When rhombohedral Al₄NPAs₂ in R3m, no. 160 is calculated with PET-OMAD-S (machine-learned potential), the lowest q = 0 optical phonon frequency ν_opt (minus sign if imaginary) is 55.60 cm-1.